crystal & space group & system & theory & remark & result & experiment \\
\hline
Zr$_4$TiGe$_3$ & No. 140 & - & DFT-r2SCAN & - & magnetic moment 0.00 μB/atom & - \\
Zn$_{23}$Cr$_7$TiSnN$_{32}$(010) surface & No. 8 & spin polarization neglected & DFT-r2SCAN & - & surface energy σ 1.84 J/m² & - \\
Mg$_{14}$SiTe$_{16}$ & No. 35 & - & r2SCAN+rVV10 & - & density 3.86 g/cm^3; decomposition energy (negative if stable) 37 meV per atom; energy of cohesion 3.16 eV/atom & - \\
Rh2FeIn & Fm-3m & (221) surface & DFT-r2SCAN & - & WF 4.32 eV & - \\
Ga$_8$Te$_3$S$_5$(01$\bar{1}$8) surface & No. 160 & - & r2SCAN+rVV10 & perhaps lowered by a distortion & surface energy σ 0.46 J/m² & - \\
La$_2$CrO$_6$(310) surface & No. 15 & on: anion & r2SCAN+U & - & anion-site hydrogen adsorption energy ΔE$_{ads}$ -1.32 eV & - \\
L12 PtAu$_3$ & No. 221 & - & DFT-r2SCAN & - & mean atomic volume 16.9 A^3/atom & - \\
CaMgAsI & No. 156 & - & r2SCAN+rVV10 & - & computed energy gap 2.37 eV & - \\
Ca$_6$Zr$_7$Ti(BO$_3$)$_{14}$ & No. 148 & - & DFT-HSE06 & - & computed energy gap 2.05 eV & - \\
Ca$_2$Sn$_5$Te$_8$ & No. 123 & - & r2SCAN+rVV10 & - & magnetic moment 0.00 μB/atom & - \\
Ac$_2$Ti$_2$O$_7$ & No. 227 & - & r2SCAN+U & - & magnetic moment 0.00 μB/atom & - \\
wurtzite carborundum & - & B on the C site (B$_{\mathrm{C}}$) & the study of a defect (r2SCAN+rVV10, along one configuration coordinate) & - & width of the acceptor-related luminescence band at room temperature 0.35 eV; Huang–Rhys parameter S of the defect center 2.7 & - \\
SrPb2NdGaTi3O12 & P21 & - & DFT-HSE06 & 4f levels left out & computed direct gap E$_g$^dir 3.65 eV; computed SOC-corrected band gap 3.48 eV & - \\
Sr2Bi2O7 & Imma & - & DFT-HSE06 & - & computed energy gap 1.72 eV & - \\
Mn$_2$Ti$_7$N$_9$ & No. 225 & - & DFT-r2SCAN & the magnetic order is undecided & magnetic moment 0.00 μB/atom & - \\
RbSc$_6$N$_3$S$_4$ & No. 164 & - & DFT-r2SCAN & - & density 3.87 g/cm^3; decomposition energy (negative if stable) 125 meV per atom; energy of cohesion 5.64 eV/atom; DOS at E$_F$ 0.31 per eV per atom & - \\
LiMgScTeO$_6$ & No. 1 & - & DFT-r2SCAN & - & magnetic moment 0.00 μB/atom & - \\
Nb$_2$Ga$_2$GeSi & No. 38 & - & DFT-r2SCAN & - & density 7.45 g/cm^3; decomposition energy (negative if stable) 24 meV per atom; energy of cohesion 4.92 eV/atom; DOS at E$_F$ 0.21 per eV per atom & - \\
AgAuInGaO4 & Pmma & - & DFT-HSE06 & - & mean atomic volume 13.4 A^3/atom & - \\
Ba$_2$AgBr$_3$ & No. 11 & - & DFT-HSE06 & - & computed direct gap E$_g$^dir 1.45 eV; computed SOC-corrected band gap 1.22 eV & - \\
Sb$_2$Se$_3$ (diantimony triselenide) & No. 14 & - & r2SCAN+D4 & - & E$_{form}$ -0.26 eV/atom & Sb2Se3 (Pnma): formation enthalpy = -128.7 kJ/mol (298.15 K, weighted average of two determinations, calorimetry) \\
ZrOs$_2$(21$\bar{3}$0) surface & No. 194 & - & DFT-r2SCAN & - & surface energy σ 2.92 J/m² & - \\
OsAsSe & P21/c & (010) surface & r2SCAN+rVV10 & - & surface energy σ 1.63 J/m² & - \\
Sc$_2$HfN(0001) surface & No. 166 & - & DFT-r2SCAN & - & surface energy σ 1.20 J/m² & - \\
TaNiPt & Pmmn & - & DFT-r2SCAN & - & magnetic moment 0.00 μB/atom & - \\
Ac$_2$CoSi & No. 160 & - & optB86b-vdW & - & E$_{form}$ -0.39 eV/atom & - \\
ThNH & No. 166 & - & r2SCANh & - & mean atomic volume 15.2 A^3/atom & - \\
BaV$_4$C$_4$ & No. 111 & - & DFT-r2SCAN & - & mean atomic volume 14.3 A^3/atom & - \\
AlSbI4Br2 & P-1 & - & r2SCAN+rVV10 & - & bulk modulus 11 GPa & - \\
Ba$_{11}$As$_4$Se$_5$ & No. 5 & - & DFT-r2SCAN & - & bulk modulus 32 GPa & - \\
Mg$_8$Ni$_{15}$RhO$_{24}$ & No. 8 & - & r2SCAN+U & - & magnetic moment 0.65 μB/atom & - \\
Ca$_3$SnTe$_4$ & No. 65 & - & DFT-HSE06 & - & computed direct gap E$_g$^dir 2.33 eV; density 4.75 g/cm^3; decomposition energy (negative if stable) 26 meV per atom & - \\